First-principles data

V_O–H pair near the amorphous Al₂O₃/β-Ga₂O₃(-201) heterointerface, 1.4 Å from interface 1 on the amorphous Al₂O₃ side
functional: hybrid DFT (HSE06)
remark: one site in one model; not checked against measurements
binding energy Eb referenced to an isolated H atom, positive for a bound state, with the defect charge unchanged at +1: 3.91 eV
binding energy (positive if bound) relative to a free H atom (Fermi level at the CBM of β-Ga2O3): 3.22 eV

O dangling bond (backed by one Ge) with added H near the interface of GeO2 on Ge(110), 1.6 Å from interface 1 on the amorphous GeO₂ side
functional: HISS
remark: one site in one model; a nearby site is lower; a lower state of another sort isn't counted; a lower structure may be missing; not checked against measurements
H detachment energy to a free atom (electron chemical potential at the Ge conduction band bottom, positive if bound): 3.82 eV